hexagonal ZnHfO3 in #186 / r2SCAN / volume: 11.7 Å³/atom